Simulation summary

With GGA-PBE, we obtain for AsPPd3 (Pmm2, orthorhombic) a DOS near EF (about ±0.4 eV) of 0.658 states/eV per atom.
Calculations on a freestanding sheet of ordered TaSe1.25S0.75 with GGA-PBE yield a DOS near EF (about ±0.4 eV) of 0.580 states/eV per atom.
Calculations on W2NbC3 (Cm) with r2SCAN meta-GGA yield a DOS near EF (about ±0.4 eV) of 0.350 states/eV per atom.
Calculations on the point defect Fe_Ru (next to 8 Al and 2 Co) in Ru2CoCuAl8 intermetallic (P4/mmm, tetragonal) (on 1 of 8 sublattice sites) with r2SCAN+rVV10 yield a DOS near EF (about ±0.4 eV) of 0.340 states/eV per atom.
With DFT-LDA, we obtain for the neutral point defect Nb_Ti in TiNbAl6 intermetallic (Cmmm, orthorhombic) (supercell of 48 atoms) a DOS near EF (about ±0.4 eV) of 0.313 states/eV per atom.
Calculations on the point defect Ge_Al (site 1 of 2) in scandium trialuminide (P4/mmm, tetragonal) (16.7% Ge-doped, under -1.5% (001) epitaxial strain) with GGA-PBEsol yield a DOS near EF (about ±0.4 eV) of 0.422 states/eV per atom.
With rVV10, we obtain for S2SeSn2Te (Cm, monoclinic) a DOS near EF (about ±0.4 eV) of 0.272 states/eV per atom.
Calculations on AgCuIn4 intermetallic (I422, tetragonal) with GGA-PBE yield a DOS near EF (about ±0.4 eV) of 0.361 states/eV per atom.
With rev-vdW-DF2, we obtain for a neutral Al vacancy in B2 IrAl (Pm-3m) (32-atom cell) (remark: doubtful) a DOS near EF (about ±0.4 eV) of 0.131 states/eV per atom.
Calculations on LiTiO2 (lithium titanium oxide) (P4/mmm, tetragonal) with GGA-PBE yield a DOS near EF (about ±0.4 eV) of 0.302 states/eV per atom.
Calculations on hexagonal silver oxide (P-3m1, trigonal) with GGA-PBEsol yield a DOS near EF (about ±0.4 eV) of 0.573 states/eV per atom.
With PBEsol+D3(BJ), we obtain for strontium digallide (P6/mmm, hexagonal) a DOS near EF (about ±0.4 eV) of 0.453 states/eV per atom.
Calculations on CoNiSi4 (cobalt nickel silicide) (P4/mmm, tetragonal) with r2SCAN meta-GGA yield a DOS near EF (about ±0.4 eV) of 0.177 states/eV per atom.
Calculations on a neutral Sn vacancy (site 3 of 3) in CdSn5O6 (Pmm2) (24-atom cell) with r2SCAN+D3(BJ) yield a DOS near EF (about ±0.4 eV) of 0.144 states/eV per atom.
Calculations on the point defect Sb_As in Rh2As (rhodium arsenide) (Fm-3m, cubic) (on 1 of 8 sublattice sites) with r2SCAN+rVV10 yield a DOS near EF (about ±0.4 eV) of 0.378 states/eV per atom.
Calculations on the neutral point defect V_Mn (next to 4 Mn and 4 Si) in inverse Heusler CoMn2Si (F-43m, cubic) (supercell of 32 atoms) with LAK yield a DOS near EF (about ±0.4 eV) of 0.523 states/eV per atom, a net μ_spin per cell of 61.91 Bohr magnetons and a largest on-site spin moment of 3.558 Bohr magnetons.